Q: What does DD-r2SCAN give for a vacancy–Zn defect pair (V(Ga)–Zn(Ga)) in wurtzite gallium(III) nitride (net spin 1 μB at charge +1 and 0 μB at charge 0) (remark: the same atoms are lower as another defect; such values missed their lab check)?
A: The E_rel (q = +1, from the q = 0 geometry) is 0.61 eV, the Huang–Rhys factor in charge state +1, starting from the geometry of charge state 0 is 15, the effective phonon energy at charge +1, +1/0 configuration coordinate is 35 meV, the E_rel (q = 0, from the q = +1 geometry) is 0.70 eV, the Huang–Rhys factor in charge state 0, starting from the geometry of charge state +1 is 16 and the effective phonon energy at charge 0, +1/0 configuration coordinate is 37 meV.

Task: estimate the HSE06 hybrid DFT result for Sb incorporated on the Zr sublattice (Sb(Zr)) in monoclinic zirconium oxide in P2₁/c (net spin 0 μB at charge +1 and 1 μB at charge 0) (remark: one charge is never the lowest (negative U); such values missed their lab check).
Answer: E_rel (q = +1, from the q = 0 geometry) 1.46 eV, Huang–Rhys factor in charge state +1, starting from the geometry of charge state 0 30, effective phonon energy at charge +1, +1/0 configuration coordinate 45 meV, E_rel (q = 0, from the q = +1 geometry) 1.42 eV, Huang–Rhys factor in charge state 0, starting from the geometry of charge state +1 33 and effective phonon energy at charge 0, +1/0 configuration coordinate 38 meV

Q: What does r2SCAN meta-GGA give for Mn incorporated on the B sublattice (Mn(B)) in c-boron nitride (net spin 3 μB at charge +1 and 4 μB at charge 0, in a metastable form at charge +1) (remark: a lower electronic state was found; such values missed their lab check)?
A: The E_rel (q = +1, from the q = 0 geometry) is 0.53 eV, the Huang–Rhys factor in charge state +1, starting from the geometry of charge state 0 is 7.3, the effective phonon energy at charge +1, +1/0 configuration coordinate is 60 meV, the E_rel (q = 0, from the q = +1 geometry) is 0.55 eV, the Huang–Rhys factor in charge state 0, starting from the geometry of charge state +1 is 7.3 and the effective phonon energy at charge 0, +1/0 configuration coordinate is 63 meV.

Task: estimate the r2SCAN meta-GGA result for a Sn–N defect pair (Sn(Si)–N(Si)) in diamond cubic elemental silicon (net spin 1 μB at charge 0 and 0 μB at charge -1) (remark: such values missed their lab check).
Answer: E_rel (q = 0, from the q = -1 geometry) 0.23 eV, Huang–Rhys factor in charge state 0, starting from the geometry of charge state -1 13, effective phonon energy at charge 0, 0/-1 configuration coordinate 18 meV, E_rel (q = -1, from the q = 0 geometry) 0.12 eV, Huang–Rhys factor in charge state -1, starting from the geometry of charge state 0 7.1 and effective phonon energy at charge -1, 0/-1 configuration coordinate 17 meV